Q: What does r2SCAN give for hydrogen at the carbon position in β-silicon carbide (neutral defect with 1 unpaired electron, hydrogen relaxed off-center)?
A: The H off-site displacement Δr is 0.95 Å.

Q: What does r2SCAN give for hydrogen at the nitrogen position in 2H-aluminum nitride (neutral charge state, relaxed off-site H, interstitial-vacancy-like configuration)?
A: The H off-site displacement Δr is 1.73 Å.

Q: What does r2SCAN give for hydrogen at the oxygen position in wurtzite zinc oxide (charge state +1)?
A: The H off-site displacement Δr is 0.17 Å.